According to LAK, K2SrIn7 (Cmcm) (r2SCAN structure, axes a < b < c) has a ρλ along the a axis at constant λ of 34.0 ×10⁻¹⁶ Ω m², a ρ₀λ product along b (constant mean free path approximation) of 48.1 ×10⁻¹⁶ Ω m², a c-axis ρ₀λ figure of merit in the constant-mean-free-path approximation of 52.1 ×10⁻¹⁶ Ω m² and a ρ×λ figure of merit (constant mean free path, from the isotropic average of the conductivity tensor) of 43.2 ×10⁻¹⁶ Ω m².